1. non-crystalline In–Ga–Zn oxide with [In]:[Ga]:[Zn] = 2:1:3, O atom (neighbours Zn at 1.93 Å (which has 4 O), Ga at 1.96 Å (6 O), In at 2.16 Å (4 O), Ga at 2.24 Å (5 O); 4.01 Å from the defect) at an O vacancy holding one H (charge 0; as H on metal; the missing O was bonded to 2 In, 1 Ga and 1 Zn; nearest metals Zn at 2.1 Å, In at 2.2 Å, In at 2.2 Å, Ga at 2.2 Å and Zn at 3.4 Å): HSE06 on r2SCAN geometries (remark: a learned potential made the glass; this form is never the stable one in HSE06) l = 0 component of the spin population in the atom's PAW augmentation sphere 0.004 electrons, np↑ − np↓ within the atomic PAW sphere 0.085 electrons
2. (Mg, Hf)-codoped w-AlN with Mg on 25% and Hf on 25% of cation sites, relaxed lattice parameters and positions (zero stress), one Al₂₄Mg₁₂Hf₁₂N₄₈ SQS, no configurational averaging: r2SCAN+rVV10 longitudinal bulk acoustic wave velocity along the c axis, open circuit 6.63 km/s
3. a-HfO₂ with an OH site density of 6.7 sites/nm², reaction [C4H9O3P]H* + Hf(MeCp)2Me(OMe) → [C4H9O3P]Hf(MeCp)2(OMe)* + CH4 (Hf(MeCp)2Me(OMe) = methoxo(methyl)bis(methylcyclopentadienyl)hafnium) at a full inhibitor layer of butylphosphonic acid (bound by BuPO3H2 + OH* → PC4H10O3* + H2O; 3.3 per nm²), less one molecule per cell,, 1.19 nm² slab cell, gas phase at 10 Pa: transition-state theory on ωB97M-V//r2SCAN+rVV10 (remark: not checked against measurements; an unconfirmed saddle; one patch of a glass that a learned potential made; with estimated vibrations) Arrhenius activation energy of the reaction from the adsorbed state at 250 °C 1.12 eV, log10(k/s⁻¹) from the adsorbed state at 250 °C 2.6, log10 of the rate constant of the reverse reaction in s⁻¹ at 250 °C -7.0, log10 of the reaction probability per surface collision at 250 °C -4.2
4. product adduct in the gas-phase ligand-exchange reaction of GaF₃ with Zn(C₂H₅)₂ to give Ga(C₂H₅)F₂ and Zn(C₂H₅)F, total electron spin 0: r2SCAN-D4//ωB97X-D3(BJ) (remark: not checked against measurements) relative enthalpy at 298 K (vs. separated reactants) -223.4 kJ mol⁻¹
5. β-Ga₂O₃, Oᵢ, charge +1, at a 3-fold site of O, C1 symmetry, local vibrational mode: the only one, mainly a stretch of O-O: HSE06 at r2SCAN's lattice (remark: its lab check passed, but had no case like this) harmonic vibrational wavenumber 1327 cm⁻¹
6. Si(100)-(2×1):H,OH with one of each on every dimer and all OH along the same edge of the row, O atom (in MoO2; bonded to Mo; one of 2 alike) of the adsorbed product of the step O-H* + O-MoO2Cl* → (O)2MoO2* + HCl (earlier: MoO2Cl2 binds at O-H and loses Cl as HCl), at a coverage of 0.85/nm²: HSE06 ΔSCF on r2SCAN+rVV10 geometries (remark: its lab check passed, but had no case like this; the product may have lower forms; less sure, as electrons probably drifted into a level that the hole pulls down) BE(O 1s) relative to E_vac of the surface prior to adsorption (single-line experimental calibration) 535.27 eV
7. fluorinated bixbyite Y₂O₃(111) with 3.1 F/nm², reaction YCl* + 2 F* → Y vacancy + YF2Cl(g) at a top Y atom (originally bonded to 3 O and 3 F), 1.94 nm^2 surface supercell: ωB97M-V//r2SCAN+rVV10 (remark: not checked against measurements) E_des of the etch product 9.03 eV
8. InGaZnO₄ quenched into the amorphous state at 270 K ps⁻¹, Ga atom (bonded to 4 O; 4.00 Å from the defect) at an O vacancy (charge 0; the missing O was bonded to 2 In and 2 Zn; nearest metals Zn at 1.5 Å, Zn at 1.9 Å, In at 1.9 Å, In at 2.4 Å and Ga at 3.5 Å): r2SCAN meta-GGA (remark: such values missed their lab check; a learned potential made the glass) C_Q (e²qQ/h) of ⁷¹Ga -17.5 MHz, EFG tensor asymmetry 0.68
9. tetragonal ZrNi₂Si₂ (I4/mmm): TASK (remark: not checked against measurements) ballistic conductance per unit area across the (001) plane 0.907 ×10¹⁵ S/m², ballistic conductance per unit area across the (100) plane 0.691 ×10¹⁵ S/m², ballistic conductance per unit area across the (110) plane 0.662 ×10¹⁵ S/m², ballistic conductance per unit area across the (101) plane 0.741 ×10¹⁵ S/m², ballistic conductance per unit area across the (111) plane 0.675 ×10¹⁵ S/m², direction-averaged specific Sharvin conductance 0.770 ×10¹⁵ S/m²
10. orthorhombic TiSi₂ (Fddd), one O atom captured by the Ti monovacancy, O neighboring 2 Si, incl. Ti vacancy formation, μ_O from H₂O with H₂ as product, μ_Ti from pure Ti: RPBE on rescaled r2SCAN geometries (remark: not checked against measurements) E_sol (no ZPE) 4.13 eV, E_sol incl. r2SCAN ZPE 3.91 eV
11. hydroxylated (111) surface of bixbyite In₂O₃ with 3.4 bridging OH groups per nm², following adsorption of 2.3 HF per nm², 1.78 nm^2 surface supercell: r2SCAN+rVV10 (remark: a rebuilt layer, which a real surface needn't reach) valence band maximum of the slab's upper half relative to vacuum -6.83 eV, LUMO energy of the top half of the slab with respect to the vacuum level -5.04 eV
12. B on Si's site with added H near the interface of HfO2/SiO2 on Si0.75Ge0.25(001) strained to Si, 3.1 Å into the Si₀.₇₅Ge₀.₂₅ from interface 1, its upper (001) face against SiO₂: TASK (remark: one site in one model; shallow levels aren't counted) charge state stable throughout the band gap of Si₀.₇₅Ge₀.₂₅ 0.00 e
13. alpha-cristobalite SiO₂ (101) surface carrying 4.9 × 10¹⁴ NH₂/cm², band of the antisymmetric N-H stretch of weakly hydrogen-bonded NH2 bonded to Si (7 modes per cell) at the reacting site before the step N-H* + HfCl4 → N-HfCl3* + HCl, supercell cross-section 1.6 nm²: HSE06-D3(BJ) (remark: not checked against measurements; one of several forms of this termination) IR band intensity per simulation cell (electric field along the surface normal) 43 km/mol
14. reaction Ga(OH)(g) → Ga(g) + OH(g): ωB97M-V//ωB97X-D3(BJ) (remark: not checked against measurements) D_0 4.65 eV
15. hydroxyl-covered hexagonal La₂O₃(0001) (OH coverage 10.0 nm⁻²), HfCl4 adsorbed, simulation cell cross-section 1.20 nm²: ωB97M-V//r2SCAN+rVV10 (remark: not checked against measurements; includes a rearrangement of the surface; the slab has a lower form; the surface has many forms, and lower ones may exist) molecular adsorption energy (negative if bound) -4.02 eV
16. non-crystalline MgSiO₃, reaction Si-O + H2O → Si-OH + H-O of one molecule with one Si-O bond, at one 1.62 Å bond picked as typical, with the attacked Si bonded to 4 O, and the leaving O to 1 Si and 2 Mg at angles of 98° and 130° to the bond, in the product: r2SCAN+rVV10 (remark: a learned potential made the glass; other bonds change too; the attacked bond doesn't fully break) atoms-in-molecules (AIM) charge on the Si undergoing attack 3.23 e, QTAIM charge of the leaving O atom -1.52 e, Bader charge of the molecule-derived O -1.48 e, Bader effective charge of the H atom that undergoes transfer 0.66 e